PBEsol gives Ta3Nb3C4N2 (C2) (remark: doubtful: it includes the strain energy of another functional's geometry) a ΔE_mix vs. C2 TaNbN2 and C2 TaNbC2 of -28.97 meV per atom.